hexagonal GaTe [P6_3/mmc], fluorine at the tellurium position / r²SCAN+rVV10 with HSE06 band edges / ZPL energy for electron capture by the 0 charge state: 0.72 eV / relaxation energy E_rel (electron capture, initial charge 0): 0.75 eV
molybdenite (MoS2) [P6_3/mmc], aluminum at the molybdenum position / HSE06 hybrid DFT (remark: further charges may be stable) / ZPL energy for electron capture by the 0 charge state: 1.06 eV / relaxation energy E_rel (electron capture, initial charge 0): 0.02 eV / luminescence peak if a centre of charge 0 captures an electron radiatively: 1.04 eV / 300 K emission peak width (FWHM) for capture of a CBM electron by the 0 charge state: 0.08 eV
SrB2S4 [P2_1/c], beryllium at the boron position, site 4e at 0.47 0.58 0.57 / r²SCAN with HSE06 band edges (remark: further charges may be stable) / ZPL energy for electron capture by the 0 charge state: 3.14 eV / relaxation energy E_rel (electron capture, initial charge 0): 0.51 eV / mean phonon energy ħω for electron capture at q = 0: 46 meV / Huang–Rhys factor S (lower bound, electron capture, q = 0): 11.1 / classical electron capture barrier for charge state 0: 3.39 eV / luminescence peak if a centre of charge 0 captures an electron radiatively: 2.63 eV
AlCuSeS [I2_12_12_1], fluorine at the sulfur position / r²SCAN with HSE06 band edges / zero-phonon transition energy for hole capture by the q = -1 defect: 1.75 eV / relaxation energy E_rel (hole capture, initial charge -1): 0.44 eV / ⟨ħω⟩ (h⁺ capture, initial q = -1): 26 meV / Huang–Rhys factor S (lower bound, hole capture, q = -1): 16.7 / classical barrier for nonradiative hole capture in charge state -1: 0.99 eV / luminescence peak if a centre of charge -1 captures a hole radiatively: 1.31 eV